{"formula": "Ac2PoO2", "sg": "I4/mmm, No. 139", "xc": "r²SCAN+rVV10", "formation energy from the elements [eV atom⁻¹]": -3.22}